First-principles data

(100) surface of Si0.5Ge0.5 in the 2×1 reconstruction with one H at each end of every dimer, etch step (*Ge)2(*SiH)Ge• + HCl(g) → (*Ge)2(*SiH)GeCl + H(g) (the dangling bond taking Cl from HCl), 1.22 nm² cell by r2SCAN+rVV10 (remark: its k-points omit Γ, so the gap may be too wide; one random arrangement of the alloy) => slab HOMO energy vs. vacuum before the reaction step -4.99 eV, LUMO level of the slab before the etch step (E_vac = 0) -4.10 eV, highest occupied eigenvalue of the reacted slab, referenced to the vacuum level, with no gas-phase products present -5.39 eV
non-crystalline SiO2 with free OH at an areal density of 1.4 nm⁻², etch step (*O)2SiF2 + HF(g) + NH3(g) → (*O)SiF3 + *OH + NH3(g) (HF breaking the Si-O back bond, with NH3 as the proton's relay; once the site has reacted with 1 HF), at the Si that starts bonded to F at 1.58, F at 1.58, O at 1.59 and O at 1.61 Å, whose 1.59 Å bond breaks, 1.45 nm² cell by r2SCAN+rVV10 (remark: one patch of a glass that a learned potential made; one site of one small amorphous model; other bonds change too; the product has a lower form; the surface is metastable, as it has a lower form) => highest occupied eigenvalue of the reacted slab, referenced to the vacuum level, with no gas-phase products present -7.76 eV, vacuum-referenced energy of the slab's lowest unoccupied state after reaction and desorption of any volatile product -2.14 eV, Δμ per cell along the outward normal (final minus initial surface, any gaseous product removed) -0.09 e Å
β-phase Si3N4(0001) at coverages of 6.0 NH2 nm⁻² and 6.0 NH nm⁻², reaction N-H* + Zr(MeCp)2Me(OMe) → N-Zr(MeCp)2(OMe)* + CH4 (first ligand exchange), 1.50 nm² cell by r2SCAN+rVV10 => slab HOMO energy vs. vacuum before reaction -4.24 eV, vacuum-aligned lowest empty level of the slab before the surface reaction -0.54 eV, transition-state shift in the cell's outward dipole with respect to the surface before the reaction step -0.40 e Å, Hirshfeld partial charge of the reacting H at the TS 0.03 e
Ge(111) with a single hydrogen atom chemisorbed on each first-layer germanium atom, etch step (*Ge)GeHCl2 → *GeH + GeCl2(g) (GeCl2 leaving), 1.25 nm² cell by r2SCAN+rVV10 (remark: its k-points omit Γ, so the gap may be too wide) => slab HOMO energy vs. vacuum before the reaction step -5.13 eV, LUMO level of the slab before the etch step (E_vac = 0) -3.64 eV, highest occupied eigenvalue of the reacted slab, referenced to the vacuum level, with no gas-phase products present -4.69 eV